Calculated properties

When Al(N(CH₃)₂)2Cl(a) → Al(N(CH₃)₂)2(a) + Cl(a) on Al/Cu-terminated η2-CuAl(001) in the b < c < a setting is calculated with harmonic transition-state theory on rev-vdW-DF2 (remark: this method missed its lab check on barriers), the log10 of the forward rate constant in s⁻¹ (200 °C) is 3.2, the log10 of the forward rate constant in s⁻¹ (300 °C) is 4.9, the log10 of the forward rate constant in s⁻¹ (400 °C) is 6.1, the log10 of the backward rate constant in s⁻¹ (300 °C, per site at unit coverages) is 5.7 and the log10 of the reaction probability per collision from the gas (300 °C) is 0.0.

When a Ga atom (neighbours O at 1.91, 1.94, 1.95 and 2.01 Å; H at 1.65 Å; nearest metal In at 2.87 Å; 1.65 Å from the defect) at an O vacancy with one H 2.0 Å away (charge -1; as H on metal; the missing O was bonded to 1 In and 2 Ga; the metals nearest to the vacant site are In at 1.5 Å, Ga at 2.0 Å, Ga at 2.6 Å, Zn at 3.3 Å and Ga at 3.4 Å) in amorphous In-Ga-Zn-O (In:Ga:Zn = 2:3:1) is calculated with r²SCAN (remark: not checked against measurements; a learned potential made the glass; it may ionize in a larger cell; metals trap two of the electrons, and in HSE06 such forms are almost never as stable as charge +1; without the cell's charged background, about 0.2 eV higher per unit of positive charge; with the core hole its sign may differ), the initial-state Ga 1s binding-energy shift (relative to its element's mean in the defect-free film) is -0.21 eV and the initial-state Ga 1s binding-energy shift (relative to the same atom without the defect) is 0.26 eV.

When Ni incorporated on the B sublattice (Ni_{B}) in zincblende BAs (net spin 2 μB at charge -1 and 1 μB at charge -2) is calculated with DD-r2SCAN (remark: such values missed their lab check), the relaxation energy (charge -1, from the geometry of charge -2) is 0.16 eV, the Huang Rhys factor (charge -1, from the geometry of charge -2) is 7.7, the effective phonon energy (charge -1, along the -1/-2 configuration coordinate) is 21 meV, the relaxation energy (charge -2, from the geometry of charge -1) is 0.14 eV, the Huang Rhys factor (charge -2, from the geometry of charge -1) is 7.0 and the effective phonon energy (charge -2, along the -1/-2 configuration coordinate) is 20 meV.

When the gas-phase ligand exchange MoHCp(CO)3 + SiH3N(CH3)2 → Mo(N(CH3)2)Cp(CO)3 + SiH4 is calculated with r2SCAN-D4//ωB97X-D3(BJ) (remark: not checked against measurements), the reaction enthalpy at 298 K is 109.7 kJ/mol.

We ran HISS on Fe incorporated on the Al sublattice (Fe_{Al}) in AlN (net spin 4 μB at charge +1 and 5 μB at charge 0) and found that its mass-weighted displacement ΔQ between the charge states (+1/0) is 0.93 amu^½ Å and its largest displacement of an atom between the charge states (+1/0) is 0.07 Å.

We ran transition-state theory on r2SCAN+rVV10 on the reaction Si-H + NH3 → Si-NH2 + H2 of one molecule with one Si-H bond in hydrogenated silicon-rich silicon nitride (SRN, a-SiN:H, H atomic fraction 13%) represented by Si₅₂N₅₆H₁₆ (at one 1.48 Å bond picked for a low transition state, with the attacked Si bonded to 1 H and 3 N, and the leaving H to 1 Si) (remark: not checked against measurements; the glass is a bond-switching model; other bonds change too; rough, as the saddle's unstable mode wasn't resolved; a higher saddle may lie on the way; no tunnelling or back reaction) and found that its log10 of the rate per bond in s⁻¹ (in equilibrium with the gas at 1 bar, 400 °C) is -1.3 and its log10 of the rate per bond in s⁻¹ (in equilibrium with the gas at 1 bar, 900 °C) is 1.3.

We ran PBEsol on rescaled r2SCAN geometries on a free-standing (112) slab, 1.17 nm thick, of Al₃Hf (space group I4/mmm) (D022 structure, 5 atomic layers, 300 K, current along [11-1]) (remark: not checked against measurements) and found that its ballistic conductance per width (Fermi level shifted by -0.2 eV) is 5.80 G₀/nm, its ballistic conductance per width (Fermi level shifted by -0.1 eV) is 5.65 G₀/nm, its ballistic conductance per width (Fermi level shifted by +0.1 eV) is 7.10 G₀/nm and its ballistic conductance per width (Fermi level shifted by +0.2 eV) is 6.75 G₀/nm.

When gaseous IrHCl2 (name: dichlorohydridoiridium) is calculated with G0W0@ωB97X-D3(BJ)//ωB97X-D3(BJ) (remark: not checked against measurements), the binding energy of occupied level 1 (counted from the highest, with levels of like energy grouped) is 9.5 eV, the binding energy of occupied level 2 (counted from the highest, with levels of like energy grouped) is 10.1 eV, the binding energy of occupied level 3 (counted from the highest, with levels of like energy grouped) is 10.2 eV, the binding energy of occupied level 4 (counted from the highest, with levels of like energy grouped) is 10.3 eV, the binding energy of occupied level 5 (counted from the highest, with levels of like energy grouped) is 10.4 eV and the binding energy of occupied level 6 (counted from the highest, with levels of like energy grouped) is 11.1 eV.

We ran LAK ΔSCF on r2SCAN geometries on an O atom (neighbours Zn at 1.97 Å (which has 4 O), Zn at 2.07 Å (5 O), In at 2.08 Å (5 O), In at 2.29 Å (5 O); 2.93 Å from the defect) at an O vacancy (charge 0; the missing O was bonded to 1 In and 3 Zn; nearest metals Zn at 1.7 Å, Zn at 1.8 Å, In at 2.2 Å, Zn at 2.7 Å and In at 3.0 Å) in amorphous ternary oxide containing indium and zinc in a mole ratio of 1 to 2 (remark: not checked against measurements; a learned potential made the glass; it may ionize in a larger cell; includes a lasting rearrangement of the glass) and found that its core-level O 1s binding-energy shift (relative to its element's mean in the defect-free film) is -0.14 eV.

We ran DD-r2SCAN on F incorporated on the O sublattice (F_{O}) in bixbyite Y₂O₃ (net spin 1 μB at charge 0 and 0 μB at charge -1, in a metastable form at charge -1) (remark: a lower electronic state was found; such values missed their lab check) and found that its vertical photoionization energy (electron release from charge -1) is 1.39 eV.

When a Zn atom (bonded to 4 O; 3.64 Å from the defect) at interstitial H (charge -1; as a hydroxyl; nearest metals Zn at 2.4 Å, Zn at 2.6 Å, Zn at 2.6 Å, Zn at 2.6 Å and Zn at 2.7 Å) in amorphous ternary oxide containing gallium and zinc in a mole ratio of 1 to 2 is calculated with LAK on r2SCAN geometries (remark: such values missed their lab check; a learned potential made the glass; metals trap two of the electrons, and in HSE06 such forms are almost never as stable as charge +1; includes a lasting rearrangement of the glass), the quadrupole coupling C_Q of ⁶⁷Zn is 33.1 MHz.

We ran r²SCAN on an O atom (bonded to 1 In and 2 Ga at 1.93 to 2.14 Å) in amorphous In-Ga-Zn oxide (In:Ga:Zn = 1:4:1) (defect-free, quenched sample 5) (remark: such values missed their lab check; a learned potential made the glass) and found that its quadrupole coupling C_Q of ¹⁷O is 5.75 MHz and its field-gradient asymmetry η is 0.11.

We ran PBE0-D3(BJ)/SMD//B3LYP-D4 on the aqueous cleavage of the Al-O bond of [Al(OH)3-OSi(OH)3]⁻ (a cluster model of a silicate of Al) by water (3 further explicit waters, in pure water, hydrolysis) (remark: this method missed its lab check; the change with temperature is unreliable; the metal has fewer neighbors than in many solids, so may react far more easily than its film; the metal may hold too few waters; ωB97M-V's barriers on metals are below measured ones; forms with a further bridge, which can be much lower, were left out) and found that its log10 of the Eyring rate per bond in s⁻¹ (80 °C, in pure water) is 2.9 and its log10 of the Eyring rate per bond in s⁻¹ (160 °C, in pure water) is 3.0.

When ZrO₂ in the monoclinic P21/c phase, anion-codoped with N (1.56% of anion sites) and F (1.56% of anion sites) (stress-free, Zr32O62NF cell) is calculated with HSE06 on r2SCAN+rVV10 geometries (remark: not checked against measurements), the highest filled level relative to the polar Pca21 phase's (aligned at the anions) is 0.00 eV and the lowest empty level relative to the polar Pca21 phase's (aligned at the anions) is -0.27 eV.

When vacancy-mediated migration of Ta in TiSi (space group Pnma) (on Ti's site, paired with a vacancy of Ti, axes b < c < a) is calculated with optB86b-vdW on r2SCAN geometries (remark: not checked against measurements; activation energies built on it missed their lab check), the migration barrier (along [010]) is 3.88 eV, the upper bound on the migration barrier (in all three dimensions) is 4.35 eV and the top of the highest hop in which the guest moves (above the lowest guest-vacancy pair) is 3.88 eV.

We ran r2SCAN+rVV10 on W/Ta(110) (single adatom, 3% biaxial tensile strain) and found that its distance to the nearest Ta atom (at the easiest hop's saddle) is 2.43 Å, its height above the clean surface's outermost atom (at the easiest hop's saddle) is 1.80 Å, its Bader charge (at the easiest hop's saddle) is -0.60 e and its magnitude of its Hirshfeld spin moment (at the easiest hop's saddle) is 0.57 μB.

When an O atom (neighbours Ga at 1.87 Å (which has 4 O), Zn at 2.01 Å (4 O), Zn at 2.01 Å (3 O), Zn at 2.02 Å (4 O); 2.73 Å from the defect) at interstitial H (charge -1; as H on metal; nearest metals Zn at 1.6 Å, In at 2.6 Å, Zn at 2.7 Å, Ga at 3.1 Å and Zn at 3.1 Å) in amorphous In-Ga-Zn oxide (In:Ga:Zn = 5:1:6) is calculated with HSE06 ΔSCF on r2SCAN geometries (remark: not checked against measurements; a learned potential made the glass; usually not the lowest form at this charge; includes a lasting rearrangement of the glass; without the cell's charged background, about 0.2 eV higher per unit of positive charge), the core-level O 1s binding-energy shift (relative to its element's mean in the defect-free film) is 0.65 eV.

When the step edge parallel to [1̄21̄0] (vicinal tilt toward (0001)) between (101̄1) terraces of Co (space group P6₃/mmc) (unreconstructed, terrace ending in a close pair of planes, one layer high, from the vicinal (10-12) surface with terraces 5.5 Å wide, second lowest-energy edge termination in PBEsol, whose least coordinated atom is Co with 7 neighbours, for the Co atom with 7 neighbours within 2.92 Å) is calculated with PBEsol, the outward displacement from the bulk site (normal to the vicinal surface) is -0.14 Å, the mean change in its bond lengths from the bulk is -2.1 %, the centre of its occupied d states (relative to the Fermi level) is -1.97 eV and the atomic magnetic moment is 1.77 μB.

We ran LAK with a full core hole on r2SCAN geometries on an O atom (neighbours Ga at 1.84 Å (which has 4 O), Zn at 1.96 Å (4 O), In at 2.16 Å (5 O), Zn at 2.18 Å (5 O)) in low-density amorphous structure of InGaZnO₄ at 5.53 grams per cubic centimetre (defect-free, quenched sample 6, 1 eV broadening, energy scale calibrated to ZnO's measured peak) (remark: not checked against measurements; a learned potential made the glass) and found that its peak cross-section of the O K-edge absorption (1st of 2 peaks) is 1.17 Mb and its peak cross-section of the O K-edge absorption (2nd of 2 peaks) is 0.41 Mb.

We ran r²SCAN on an extra H atom in amorphous Ta50Si20N30 (in one cell, at the most stable site, with nearby atoms Ta 1.85, Ta 1.85, N 2.41 Å away) (remark: a learned potential made the glass) and found that its vibrational frequency of H in the fixed host (lowest of three modes) is 621 cm⁻¹, its vibrational frequency of H in the fixed host (middle of three modes) is 1303 cm⁻¹ and its vibrational frequency of H in the fixed host (highest of three modes) is 1731 cm⁻¹.

We ran r2SCAN ΔSCF on r2SCAN+rVV10 geometries on a surface Si atom (bonded to O and 3 N, and to O of the adsorbate; 1.9 Å below the adsorbate-free surface's top heavy atom) beside intact adsorbed acetone on amorphous Si2N2O with 1.7 NH2, 3.4 OH and 3.4 NH per nm² (coverage 0.85 per nm²) (remark: its lab check passed, but had no case like this; one small patch, and a learned potential made the glass; the surface is metastable, as it has a lower form) and found that its core-level Si 2p3/2 binding energy (from the vacuum level of the adsorbate-free surface, calibrated to one measured line) is 107.35 eV, its core-level Si 2p3/2 binding-energy shift (relative to the substrate's own line) is 0.69 eV, its initial-state part of the Si 2p3/2 shift (relative to the substrate's own line) is 0.77 eV and its final-state (screening) part of the Si 2p3/2 shift (relative to the substrate's own line) is -0.08 eV.

We ran harmonic transition-state theory on rev-vdW-DF2 on the bond-breaking step NH₃* → NH₂* + H* on oxygen-precovered iridium (111), 9.7 O nm⁻² (1.03 nm² cell) (remark: this method missed its lab check on clean surfaces' barriers; the barrier may be too high, as the path starts above the reactants' lowest state; the layer rearranges into a higher form than its reference, and a lower one may exist; the search may have missed a lower arrangement of the layer) and found that its log10 of the reaction probability per collision from the gas (300 °C, if the layer doesn't block it) is -8.8.

When the C-C pair (C_{O}–C_{O}) in α-Al₂O₃ (space group R3̄c) (charge +1, spin 1/2, about C1 symmetry, nucleus: O with 4 Al at 1.84 to 1.98 Å, 3.74 Å from the atom with the most spin) is calculated with DD-PBE0 on HSE06 geometries, the isotropic ¹⁷O hyperfine coupling a is -16.8 MHz, the axial ¹⁷O hyperfine coupling b (A∥ = a + 2b) is -3.18 MHz, the quadrupole coupling eQVzz/h of ¹⁷O is 2.64 MHz and the net spin on the atom (in its Voronoi cell) is 0.020 electrons.

When the reaction SnH4(g) → SnH3* + H* (dissociative adsorption) at the two atoms of the upper terrace's last dimer (bare Si and bare Si) on clean stepped Si(001)-2×1 with rebonded SB steps (4.73 nm² cell) is calculated with RPBE//r2SCAN+rVV10 (remark: not checked against measurements; the steps were kept buckled, though a level form with spins is lower in some methods), the reaction energy (from the separated reactants to the product) is -1.91 eV.